Task: estimate the HISS+SOC result for SrCaPtZn (F-43m).
Answer: calculated band gap 0.00 eV

Task: estimate the DFT-r2SCAN result for In2Ga3P3Sb2 (R3m).
Answer: cell volume per atom 25.8 Å3/atom

Q: What does DFT-PBEsol give for CdScSe2 (P4/mmm)?
A: The bulk modulus K is 76 GPa.

Task: estimate the DFT-PBEsol result for TaTiW8 (P-1).
Answer: heat of formation -0.08 eV atom⁻¹

Task: estimate the DFT-HSE06 result for Hf2Al (P-62m).
Answer: calculated band gap 0.00 eV

Q: What does SevenNet-l3i5 (machine-learned potential) give for MgSrZn2O4 (I-42m)?
A: The bulk modulus K is 82 GPa.

Q: What does PET-OMAD-S (machine-learned potential) give for CaMgTe2 (R-3m)?
A: The bulk modulus K is 46 GPa.

Q: What does DFT-r2SCAN give for Sn3Ge5 (Cm) (+3% biaxial strain in the (001) plane)?
A: The longest Ge bond length in the first coordination shell is 2.761 Å and the strain along the (001) plane normal is -1.916 %.